{"compound": "Rh", "space_group": "Fm-3m", "system": "(110) surface, 6.7 Å film", "method": "PBEsol", "density of states within about 0.2 eV of the Fermi energy [states/eV per atom]": 1.822}
{"compound": "molybdenum ruthenium silicide MoRuSi", "space_group": "No. 216", "system": "(110) facet, 4.1 Å slab", "method": "LDA", "density of states within about 0.2 eV of the Fermi energy [states/eV per atom]": 0.944}